Computed values

RhSi (Pnma, No. 62), freestanding 0.93-nm-thick (010)-oriented thin film, 6-layer slab at 300 K, current in the [001] direction by PBEsol + non-self-consistent spin-orbit coupling on rescaled r2SCAN geometries (remark: not checked against measurements) => ballistic conductance per width 1.99 G₀/nm, ballistic conductance per cross-sectional area 0.167 ×10¹⁵ S/m², ratio to the bulk's ballistic conductance per area 0.708, ratio to the bulk's conductivity (at the same constant relaxation time) 0.376
otherwise adsorbate-free GaN(10-10) surface, reaction Al(CH3)2* + H* → AlCH3* + CH4(g) (elimination from an adsorbed fragment; the group's CH3 leaves with the other site's H) at two bonded surface atoms (Ga-H and N-Al(CH3)2), slab model with a 1.32 nm² lateral cell by HSE06-D3(BJ)//r2SCAN+rVV10 (remark: not checked against measurements; the surface rearranged as it relaxed) => activation barrier (from the start of the path) 2.33 eV, reverse barrier (from the adsorbed products) 1.25 eV
*Al(CH2CHCH2)I → *AlI + *CH2CHCH2 on the Al-terminated (100) facet of NiAl by r2SCAN+rVV10//rev-vdW-DF2 (remark: this method puts whole depositions too far uphill) => reaction energy (each species adsorbed separately) -0.79 eV
ordered Hf0.5Zr0.5O2 (Pc, No. 7), vacancy-H pair (Va_O–H_i), O site, CN = 2 Hf + 2 Zr, ⟨d⟩ = 2.19 Å, M = 0 μB (q = -1) and 1 μB (q = -2), metastable geometry for q = -2 by r²SCAN (remark: one charge would lose its carrier to a band; the host also self-traps holes; such energies were too low in their lab check) => vertical emission energy if radiative (hole capture at charge -2) 3.76 eV
a-Al2O3 with OH coverage of 7.2 nm⁻², O atom (bonded to C and Hf; one of 3 alike) of intact adsorbed Hf(OEt)4, at a coverage of 0.45/nm² by HSE06 ΔSCF on r2SCAN+rVV10 geometries (remark: not checked against measurements; one small patch, and a learned potential made the glass; the surface is metastable, as it has a lower form; a bond of the surface opens) => core-level O 1s binding-energy shift (relative to O bonded to C and Hf in gaseous Hf(OEt)4, a mean over 4 such atoms) -1.26 eV
a-InGaZnO (In:Ga:Zn = 3:1:1), O atom (bonded to 3 In and 1 Ga; 3.76 Å from the defect) at an O vacancy holding two H (charge 0; as two H on metals; the missing O was bonded to 4 In; nearest metals In at 2.1 Å, In at 2.2 Å, In at 2.4 Å, In at 2.6 Å and In at 3.8 Å) by HSE06 on r2SCAN geometries (remark: such values missed their lab check; a learned potential made the glass; the structure isn't a minimum in HSE06) => quadrupole coupling C_Q of ¹⁷O -1.60 MHz
unfunctionalized RuAl(110), ordered monolayer of the phosphonic acid C6H7O3P (R-PO(OH)2 → RPO3H* + ½ H2, R = phenyl), 3.19 molecules/nm², 2 per cell by r2SCAN+rVV10 on rev-vdW-DF2 geometries (remark: not checked against measurements; r2SCAN+rVV10's magnetism here may be an artefact) => work function of the uncoated surface 4.81 eV
clean (0001) surface of hexagonal La2O3, Cl atom (bonded to Si, and to La of the surface) of intact adsorbed SiMe3Cl, at a coverage of 0.83/nm² by r2SCAN ΔSCF on r2SCAN+rVV10 geometries (remark: not checked against measurements; at best metastable, as a reacted form is lower) => initial-state part of the Cl 2p3/2 shift (relative to Cl bonded to Si in gaseous SiMe3Cl) 0.60 eV
PtAl2 (Fm-3m, No. 225), I at a vacancy trap on the Al sublattice, 4 Pt and 6 Al around the iodine atom by r²SCAN => Bader charge of I -0.09 e, Bader volume of I 24.8 Å³
β-Si3N4(0001) with 6.0 NH2 and 6.0 NH per nm², gain peak (mostly the antisymmetric N-H stretch of weakly hydrogen-bonded NH2 bonded to Hf and Si; the lower in wavenumber of 2 such) in the infrared difference spectrum (after less before, reacting groups only, field normal to the surface, 20 cm-1 line width) of the step N-HfCl2(NH2)* + NH3 → N-HfCl(NH2)2* + HCl (earlier: HfCl4 binds at N-H and loses Cl as HCl, then NH3 replaces the grafted group's Cl with NH2, releasing HCl), 1.5 nm² cell by r2SCAN+rVV10 (remark: not checked against measurements; the product may have lower forms) => infrared intensity gained (per cell, as that of one line of the same height) 5.4 km/mol
gas-phase dissociative ionization e⁻ + SiCl3(NEt2) → SiCl2(NEt2) + Cl⁺ + 2 e⁻ by CCSD(T)//ωB97X-D3(BJ) (remark: not checked against measurements) => thermochemical threshold energy at 0 K 17.65 eV
a-InGaZnO (In:Ga:Zn = 2:3:1), O atom (bonded to 2 In and 2 Ga; 3.49 Å from the defect) at an O vacancy holding one H (charge -1; as H on metal; the missing O was bonded to 2 In, 1 Ga and 1 Zn; nearest metals In at 1.7 Å, Zn at 2.2 Å, Ga at 2.3 Å, In at 3.1 Å and Ga at 3.4 Å) by HSE06 on r2SCAN geometries (remark: such values missed their lab check; a learned potential made the glass; it may ionize in a larger cell; metals trap two of the electrons, and in HSE06 such forms are almost never as stable as charge +1) => quadrupole coupling C_Q of ¹⁷O 3.75 MHz